DFT results

Within B3LYP-D4/C-PCM, the first intermediate in the aqueous cleavage of the Si-Ge bond of Si(OH)3-Ge(GeH3)3 (a cluster model of SiGe) by OH⁻ (3 further explicit waters, etchant at 1 mol/L, associative path; at this point: adduct) is found to have a Si–Ge_LG distance (LG: leaving group) of 2.619 Å.

Within B3LYP-D4/C-PCM, the second transition state in the aqueous oxidation of the Si-Ge bond of SiH2(OH)-GeH3 (a cluster model of SiGe) by H2O2 with HCl (3 further explicit waters, etchant at 1 mol/L, its parts already together, multistep oxidation; at this point: Ge-O forms, Si-Ge breaks, O-O breaks and 2 H transfers) is found to have a Si–Ge_LG distance (LG: leaving group) of 2.507 Å and an absolute value of the imaginary frequency of 452 cm^-1.

the second intermediate in the aqueous cleavage of the Si-Ge bond of SiH-Ge at a corner of a ten-atom cage cut from silicon and capped with H, as on a (111) face, with Si elsewhere (a cluster model of SiGe) by water (3 further explicit waters, in pure water, associative path; at this point: with the bond broken and a new group on the center) was studied in B3LYP-D4/C-PCM, where its Si–Ge_LG distance (LG: leaving group) equals 4.135 Å, its internuclear separation R(Si–O) of the new bond equals 1.685 Å and its bond angle between the newly attached and departing groups equals 47 degrees.

the first intermediate in the aqueous oxidation of the Si-Ge bond of SiH(OH)2-GeH3 (a cluster model of SiGe) by H2O2 with F⁻ (3 further explicit waters, etchant at 1 mol/L, its parts already together, multistep oxidation; at this point: adduct) was studied in B3LYP-D4/C-PCM, where its Si–Ge_LG distance (LG: leaving group) equals 2.409 Å, its internuclear separation R(Si–F) of the new bond equals 1.789 Å and its bond angle between the newly attached and departing groups equals 88 degrees.

the third transition state in the aqueous oxidation of the Si-Ge bond of Si(OH)3-Ge(SiH3)3 (a cluster model of SiGe) by HO2⁻ (3 further explicit waters, etchant at 1 mol/L, multistep oxidation; at this point: Ge-O forms and O-O breaks) was studied in B3LYP-D4/C-PCM, where its Si–Ge_LG distance (LG: leaving group) equals 4.853 Å and its absolute value of the imaginary frequency equals 424 cm^-1.

Within B3LYP-D4/C-PCM, the second intermediate formed when HF2⁻ with NH4⁺ cleaves the Si–Ge bond of the SiGe cluster model SiH3–GeH3 in water (3 further explicit waters, etchant at 1 mol/L, its parts already together, associative path; at this point: with the bond broken and a new group on the center) is found to have a Si–Ge_LG distance (LG: leaving group) of 4.161 Å, an internuclear separation R(Si–F) of the new bond of 1.658 Å and a bond angle between the newly attached and departing groups of 97 degrees.

Within B3LYP-D4/C-PCM, the fourth transition state in the aqueous cleavage of the Si-Ge bond of SiH3-GeH3 (a cluster model of SiGe) by F⁻ with NH4⁺ (3 further explicit waters, etchant at 1 mol/L, its parts already together, associative path; at this point: H transfer) is found to have a Si–Ge_LG distance (LG: leaving group) of 4.321 Å and an absolute value of the imaginary frequency of 1102 cm^-1.

the first saddle point for OH⁻-driven Si-Ge bond cleavage in SiH(GeH3)(OH)-GeH3, a cluster model for SiGe, with the N(CH3)4⁺ cation, in aqueous solution (3 further explicit waters, etchant at 1 mol/L, its parts already together, associative path; at this point: Si-O forms) was studied in B3LYP-D4/C-PCM, where its Si–Ge_LG distance (LG: leaving group) equals 2.392 Å, its absolute value of the imaginary frequency equals 70 cm^-1, its d(Si–O) of the forming bond equals 2.698 Å and its angle between the forming bond and the leaving-group bond equals 75 degrees.

Within B3LYP-D4/C-PCM, TS2 of HO2⁻-mediated oxidation of the Si-Ge bond in the Si(GeH3)(OH)2-GeH3 cluster (SiGe model) in aqueous solution (2 further explicit waters, etchant at 1 mol/L, multistep oxidation; at this point: Ge-O forms, Si-Ge breaks, O-O breaks and H transfer) is found to have a Si–Ge_LG distance (LG: leaving group) of 2.609 Å and an absolute value of the imaginary frequency of 342 cm^-1.

the fourth transition state in the aqueous cleavage of the Si-Ge bond of SiH-Ge at a corner of a ten-atom cage cut from silicon and capped with H, as on a (111) face, with Si elsewhere (a cluster model of SiGe) by F⁻ (3 further explicit waters, etchant at 1 mol/L, associative path; at this point: H transfer) was studied in B3LYP-D4/C-PCM, where its Si–Ge_LG distance (LG: leaving group) equals 4.302 Å and its absolute value of the imaginary frequency equals 1344 cm^-1.